Computed values

formula	space group	case	theory	remark	result	experiment
w-boron nitride	P6_3mc	-1.5% strain applied along the [0001] axis	PBEsol+D3(BJ)	-	static permittivity 6.7	unstrained BN (phase not stated): static permittivity = 4 (ceramic, at 1 MHz)
MoW5	Cmmm	at 3 GPa	PBEsol	-	density of states within about 0.2 eV of the Fermi level 0.494 states/eV per atom	-
strontium titanate	Amm2	(010) biaxial strain, ε = -1%	HSEsol	-	calculated smallest direct gap 3.948 eV	unstrained SrTiO3 (cubic perovskite): smallest direct gap = 3.75 eV (Γ-Γ)
Ca2Au2Pb	P4/mbm	+2% uniaxial deformation along [110], cell otherwise fixed	r²SCAN	-	mean distance to the nearest neighbour 2.979 Å; shortest distance from Au to its first shell of neighbours 2.796 Å; longest distance from Au to its first shell of neighbours 3.230 Å	-
TiNbO4	P-4m2	at 1.5 GPa	PBEsol	-	lattice constant a 3.442 Å; lattice constant c 5.048 Å; density 5.686 g/cm³; mean distance to the nearest neighbour 1.959 Å; shortest distance from Ti to its first shell of neighbours 1.959 Å; longest distance from Ti to its first shell of neighbours 1.959 Å	-
Al3Te4	Fd-3m	-	PET-MAD-S 1.6 (machine-learned potential)	-	longitudinal speed of sound in a polycrystal 4.124 km/s; transverse speed of sound in a polycrystal 2.163 km/s; elastic Debye temperature 236.4 K	-
bismuth telluroiodide	-	two-dimensional crystal, biaxially strained in plane by +1%	PBEsol	doubtful	electron affinity 4.50 eV	-
Ti3NiSi4	Pm	-3% biaxial strain in the (100) plane	PBEsol	-	lattice constant a 5.038 Å; lattice constant b 3.757 Å; lattice constant c 5.722 Å; density 4.946 g/cm³; mean distance to the nearest neighbour 2.411 Å; shortest distance from Si to its first shell of neighbours 2.245 Å	-
rutile HfO2	P42/mnm	-	BLYP	-	calculated smallest direct gap 3.930 eV	HfO2 (phase not stated): smallest direct gap = 5.9 eV
MgHgIn4S8	F-43m	+1.5% biaxial strain in the (110) plane	GLLB-SC	-	hole mass (harmonic mean over directions) 1.131 m_e	-
La2NiTi3O10	I-4m2	-	PBE	doubtful: it includes the strain energy of another functional's geometry	energy of formation -2.87 eV per atom	-
BiCuSeO	P4/nmm	at 4 GPa	PET-OMat-S+D3(BJ) (machine-learned potential)	-	volume 16.2 Å³ per atom	-
Ba2InAsO6	P4/mmm	-	PET-OMat-S (machine-learned potential)	-	elastic constant C44 60.64 GPa	-
AuCu3-type YIn3	-	-	PET-OMat-S (machine-learned potential)	-	longitudinal speed of sound in a polycrystal 3.228 km/s; transverse speed of sound in a polycrystal 1.590 km/s; elastic Debye temperature 181.1 K	-
CoAu2Cu	C2/m	applied [100]–[010] shear of +2.25%	PBEsol	-	mean distance to the nearest neighbour 2.653 Å; shortest distance from Cu to its first shell of neighbours 2.666 Å; longest distance from Cu to its first shell of neighbours 2.828 Å	-
PdPt5	P-6m2	-	PBEsol	-	density of states within about 0.2 eV of the Fermi level 1.926 states/eV per atom	-
TiNbNi2Si4	P2/m	-	PBE	-	density 5.598 g/cm³; mean distance to the nearest neighbour 2.443 Å; lattice constant a 4.476 Å; lattice constant b 3.488 Å; lattice constant c 7.040 Å; β of the conventional cell 90.32 °	-
W2Re	Fmmm	+2% biaxial strain in the (001) plane	PBE	-	density of states within about 0.2 eV of the Fermi level 0.780 states/eV per atom; mean Fermi velocity 6.509 10⁵ m/s	-
8H-silicon carbide	-	-1.6% strain applied along the [1-100] axis	GFN1-xTB (tight binding)	-	mean electron mass 0.53 electron masses	unstrained SiC (6H, P63mc): electron mass = 0.69 m_e
Fe7Pt	Im-3m	-	LDA	-	largest spin moment on one atom 2.335 μB	-
BiScO3	Pm-3m	at 5 GPa	PBEsol	-	density 7.934 g/cm³; mean distance to the nearest neighbour 2.156 Å; shortest distance from Bi to another atom 2.816 Å	-
In4AsN3	P-43m	+1.5% strain applied along the [001] axis	HSE06	-	calculated band gap 0.00 eV	-
SnSi4Ge5	Cm	-	PBEsol	-	volume 22.7 Å³ per atom	-
HfPtSi	F-43m	-	r²SCAN	-	hole mass (harmonic mean over directions) 0.403 m_e; shear modulus (Hill average) 72.46 GPa; Young's modulus (Hill average) 190.7 GPa; elastic constant C11 244.6 GPa; elastic constant C12 136.3 GPa	-